Calculated properties

compound & symmetry & theory & result \\
\hline
NaPu2F8 & No. 2 & r2SCAN+U & site-resolved magnetic moment (Pu) 4.02 μB \\
BaAgBe2Cl8 & No. 148 & r2SCAN meta-GGA & site-resolved magnetic moment (Ag) 0.35 μB \\